monoclinic Sb3O(PO4)3 in P21/m, No. 11; r2SCAN; average QTAIM atomic volume of Sb: 15.5 Å³; average QTAIM atomic volume of P: 2.9 Å³; average QTAIM atomic volume of O: 16.6 Å³
monoclinic Ba2(O2)F2 in P21/c, No. 14; r2SCAN; electron effective mass: 1.10 m0
orthorhombic CaNiAl4 in Pmma, No. 51; r2SCAN; interband contribution to ε_2 at 0.5 eV: 17; interband contribution to ε_2 at 0.75 eV: 14; interband contribution to ε_2 at 1 eV: 18; interband contribution to ε_2 at 1.25 eV: 31; interband contribution to ε_2 at 1.5 eV: 36; interband contribution to ε_2 at 2 eV: 39
tetragonal CaScRh in P4/nmm, No. 129; r2SCAN; elastic constant C11: 84.6 GPa; elastic constant C12: 49.6 GPa; elastic constant C13: 42.9 GPa; elastic constant C33: 73.5 GPa; elastic constant C44: 21.1 GPa; elastic constant C66: 42.7 GPa
monoclinic BaMg3Si2 in C2/m, No. 12; HSE06; calculated band gap E_g: 0.00 eV
inverse perovskite Sc3InC; r2SCAN; zz component of the Sc electric-field-gradient tensor in its principal axis system: -10.1 ×10²¹ V/m²; asymmetry parameter of the electric field gradient at Sc: 0.00; absolute value of eQV_zz/h at the scandium nucleus: 53.7 MHz; highest Sc NQR frequency: 11.5 MHz; zz component of the In electric-field-gradient tensor in its principal axis system: 0.00 ×10²¹ V/m²; zz component of the C electric-field-gradient tensor in its principal axis system: 0.00 ×10²¹ V/m²
rhombohedral MgIr2In4 in R-3m, No. 166; r2SCAN; ρλ along the worst axis: 20.0 ×10⁻¹⁶ Ω m²
V2Ni5Ir2 in P-1; r2SCAN; average Bader charge of V: 1.19 e; average Bader charge of Ni: -0.14 e; average Bader charge of Ir: -0.84 e
thiourea (CH4N2S) in Pnma, No. 62; r2SCAN+rVV10; minimum H–N interatomic distance: 1.01 Å; minimum C–N interatomic distance: 1.33 Å; minimum C–S interatomic distance: 1.71 Å
tetragonal LaMg8Ir4 in I4/mmm, No. 139; r2SCAN; average QTAIM atomic volume of La: 23.7 Å³; average QTAIM atomic volume of Mg: 7.4 Å³; average QTAIM atomic volume of Ir: 39.5 Å³
Ba2Cu2CoAmO7 in Pmmm; r2SCAN+U; magnetic moment per atom: 0.57 μB per atom
monoclinic Au8InGa2 in C2/m, No. 12; r2SCAN; zz component of the In electric-field-gradient tensor in its principal axis system: -9.68 ×10²¹ V/m²; asymmetry parameter of the electric field gradient at In: 0.04; absolute value of eQV_zz/h at the indium nucleus: 181 MHz; highest In NQR frequency: 30.1 MHz; zz component of the Ga electric-field-gradient tensor in its principal axis system: 2.86 ×10²¹ V/m²; asymmetry parameter of the electric field gradient at Ga: 0.98